DFT results

1. ScNi4Sb2 (P42/mnm): DFT (PBE) net spin moment 0.00 Bohr magnetons per atom
2. Au4Ni2Pd3Sb3 (P3m1): DFT (PBE) net spin moment 0.08 Bohr magnetons per atom
3. Fe7Pt8Ni (Cmmm), -3% (001) biaxial strain: DFT (PBEsol) net spin moment 1.44 Bohr magnetons per atom
4. Ca2MnAlO5 (Ima2): DFT (r2SCAN) net spin moment 0.44 Bohr magnetons per atom
5. RbKNiF5 (Cmcm): DFT (r2SCAN) net spin moment 0.12 Bohr magnetons per atom
6. BaMnSb2 (I4/mmm): HSEsol net spin moment 0.00 Bohr magnetons per atom
7. MoFe2B4 (Immm): DFT (PBE) net spin moment 0.20 Bohr magnetons per atom
8. CoNiAl (I4mm): DFT (PBEsol) net spin moment 0.24 Bohr magnetons per atom
9. Co2RuO4 (Imma), uniaxial strain ε = +2% along [010]: DFT (PBE) net spin moment 0.38 Bohr magnetons per atom
10. V2SSe2 (P-3m1), at 3 GPa: rSCAN net spin moment 0.71 Bohr magnetons per atom
11. Sr3V2O5F2 (I4/mmm): DFT (r2SCAN) net spin moment 0.00 Bohr magnetons per atom
12. β-H2CoO2, -1.5% (0001) biaxial strain: DFT (r2SCAN) net spin moment 0.60 Bohr magnetons per atom
13. FeBi2SnO6 (Cm): r²SCAN+rVV10 (remark: not the ground state) net spin moment 0.40 Bohr magnetons per atom
14. Fe (Fm-3m): SCAN (remark: doubtful) net spin moment 2.79 Bohr magnetons per atom [expt.: Fe (Im-3m): saturation moment per atom 2.22 μB (ground state)]
15. Fe2CoPt (Pmm2), -0.8% biaxial strain in the (001) plane: PBE+rVV10L net spin moment 1.94 Bohr magnetons per atom
16. Mg7Ti (P-6m2), +0.75% (0001) biaxial strain: AM05 net spin moment 0.17 Bohr magnetons per atom
17. In2HfMnSi2 (P-3m1): PW91 net spin moment 0.50 Bohr magnetons per atom
18. MnPTe3 (C2/m): DFT (PBE) net spin moment 0.00 Bohr magnetons per atom
19. KLaCrO3 (C2), +0.8% (001) biaxial strain: DFT (PBEsol) net spin moment 0.00 Bohr magnetons per atom
20. CrZrHfN3 (P3m1), constrained to the CrTiHfN3 lattice: DFT (r2SCAN) net spin moment 0.00 Bohr magnetons per atom
21. MnFe2Pt4Ni5 (Pmmm): DFT (r2SCAN) net spin moment 1.31 Bohr magnetons per atom
22. Mn2SbPSe6 (R3), +2.4% (0001) biaxial strain: optB88-vdW net spin moment 0.80 Bohr magnetons per atom
23. GdLuO3 (P3m1): hybrid DFT (HSE06) net spin moment 1.40 Bohr magnetons per atom
24. LaTiAl2O6 (Imm2): DFT (PBEsol) net spin moment 0.10 Bohr magnetons per atom